{"compound": "CaYAgTe3", "space_group": "No. 62", "system": "at 300 K", "method": "r2SCAN+rVV10", "a-axis κ_ph within one 100 nm crystallite [W/mK]": 0.59, "b-axis lattice thermal conductivity of a single 100 nm grain [W/mK]": 1.4, "phonon thermal conductivity in the c direction inside one 100 nm grain [W/mK]": 0.75}